First-principles data

formula & space group & case & method & remark & result \\
\hline
tetragonal CoTiGe₂(100) surface & P4/nmm, no. 129 & film 9.2 angstroms in thickness & r²SCAN+rVV10 & - & WF 4.58 eV \\
orthorhombic stannous oxide(010) surface & P2₁2₁2₁, no. 19 & film 13.6 angstroms in thickness & r2SCAN & - & surface energy per unit area 0.54 J/m^2 \\
Fe4CoPt3 & I4/mmm & (100) surface, 7.5 Å film & PBEsol & - & surface energy per unit area 2.56 J/m^2 \\
tetragonal Ni₂Pd₃Fe₃Mn₂(110) surface & P4mm, no. 99 & film 5.7 angstroms in thickness & HSE06 & not the ground state & electronic DOS in a window of about ±0.2 eV centered on the Fermi energy 0.248 states/eV per atom; highest spin moment of any atom 4.547 Bohr magnetons \\
hexagonal PtY₂Si₃ & P6/mmm, no. 191 & platinum-site copper (CuPt), 1 out of 4 & HSE06 & doubtful: it includes the strain energy of another functional's geometry & substitution energy E_sub 2.15 eV \\
Cs4ClI3 & Cmmm & neutral I interstitial, 32-atom cell, from the pure elements & LDA & doubtful: it includes the strain energy of another functional's geometry & formation energy E_f -0.29 eV \\
Sc4IrCuAuIn & P2/m & - & r2SCAN & - & average bond length from Cu to its 14 closest atoms 3.094 angstrom; average bond length from Au to its 14 closest atoms 3.121 angstrom \\
triclinic Ge₈Ru₂AsP₇ & P1, no. 1 & middle dopant pair & HISS & - & calculated maximum gap around the Fermi energy 2.328 eV; calculated E_LUMO − E_HOMO 2.328 eV \\
Ag3Zn3Ga2 & C2/m & (010) surface, 5.1 Å film & PBEsol & - & surface energy per unit area 0.96 J/m^2 \\
NbCoNiAl & F-43m & (110) surface, 8.3 Å film & HSE06 & - & calculated band gap Eg 0.00 eV \\
monoclinic HfCaGeO₅ & C2/c, no. 15 & oxygen-site chlorine (ClO) (site 1 of 3), 1 out of 20 & BEEF-vdW & - & calculated maximum gap around the Fermi energy 3.474 eV; calculated E_LUMO − E_HOMO 0.000 eV \\
monoclinic MoV₂TiSi₂ & Pm, no. 6 & - & r2SCAN & - & bulk elastic modulus 186 GPa \\
orthorhombic silver dicyanamide & Pnma, no. 62 & - & SCAN+rVV10 & - & calculated maximum gap around the Fermi energy 3.959 eV; calculated E_LUMO − E_HOMO 3.959 eV \\
orthorhombic MgHN(110) surface & Ama2, no. 40 & film 8.8 angstroms in thickness & r2SCAN & - & surface energy per unit area 1.09 J/m^2 \\
hexagonal Ag₆LaBa₂(101̄0) surface & P6/mmm, no. 191 & film 14.4 angstroms in thickness & HSE06 & - & WF 2.80 eV \\
orthorhombic Nb₄TaSr₂CO₈ & Fmm2, no. 42 & middle dopant pair & optB88-vdW & - & electronic DOS in a window of about ±0.4 eV centered on the Fermi energy 0.207 states/eV per atom \\
monoclinic AuPdCa & C2/m, no. 12 & neutral calcium monovacancy (VCa), 36-atom cell, μi = μi(pure element) & PBEsol & - & formation energy E_f 1.85 eV \\
tetragonal Ag₂Pd₅Sc & I4/mmm, no. 139 & - & WC & doubtful & electronic DOS in a window of about ±0.2 eV centered on the Fermi energy 0.536 states/eV per atom \\
Ag2CuInS4 & I-4 & (100) surface, 14.0 Å film & HSE06 & - & WF 5.72 eV \\
monoclinic USb₂O₆ & C2/m, no. 12 & two-dimensional structure, 1-layer slab & HSE06+D3(BJ) & doubtful & conduction-band effective mass 5.52 m_0 \\
Ga6P5As & P2 & neutral Ga vacancy (next to 1 As and 3 P), 24-atom cell, from the pure elements & HSE06 & doubtful: it includes the strain energy of another functional's geometry & formation energy E_f 4.91 eV \\
cubic PtSbS & P2₁3, no. 198 & sulfur-site bromine (BrS), 1 out of 8 & r2SCAN & - & electronic DOS in a window of about ±0.4 eV centered on the Fermi energy 0.372 states/eV per atom \\
tetragonal Pd₆MnMg(100) surface & I4mm, no. 107 & film 9.7 angstroms in thickness & PBEsol & - & WF 4.78 eV \\
L12 TiPt3 & Pm-3m & (311) surface, 4.7 Å film & HSE06 & - & electronic DOS in a window of about ±0.2 eV centered on the Fermi energy 0.388 states/eV per atom \\